First-principles data

1. AlGePS [P3m1]: HSE06+D3 calculated energy band gap 1.72 eV
2. O6Sc2TiV [R3]: r2SCAN (remark: not the ground state) calculated energy band gap 0.65 eV
3. Ca2SSb2Sr2 [I4/mmm]: r2SCAN calculated energy band gap 1.17 eV
4. H6PdRb2 [Fm-3m], biaxially strained by -1% in the (001) plane: GW (G0W0@r2SCAN) calculated energy band gap 6.12 eV
5. CoNi5O8 [F-43m], -2% biaxial strain in the (111) plane: HSE06 (remark: doubtful) calculated energy band gap 0.00 eV
6. Mn6N2SiZn [P4/mmm]: HSE06 calculated energy band gap 0.00 eV
7. HfIr2Sc [Fm-3m]: HSE03 calculated energy band gap 0.00 eV
8. cadmium cyanamide [R-3m], biaxially strained by -2.4% in the (0001) plane: LDA calculated energy band gap 2.09 eV
9. FeNiPt [Amm2]: TM calculated energy band gap 0.00 eV
10. AlAs3Ga5N3 [P3m1], (0001)-plane biaxial strain: +2.4%, cell clamped out of plane: HSE06 calculated energy band gap 0.00 eV
11. gamma-magnesium hydride [Pbcn]: r2SCAN calculated energy band gap 4.28 eV
12. AlLiMg2Te4 [I-42m]: evGW0@PBEsol calculated energy band gap 3.68 eV
13. Al2BaO6Ti [P4/mmm], lattice parameters set to BaAl2HfO6 values: SCAN calculated energy band gap 0.59 eV
14. Au3Pd4 [I4/mmm]: HSE06 calculated energy band gap 0.00 eV
15. CuGaMg6 [Amm2], [100]–[010] shear strain: +1.5%: r2SCAN calculated energy band gap 0.00 eV
16. La3LuO9Sc2 [P3m1]: DD-PBE0 calculated energy band gap 4.77 eV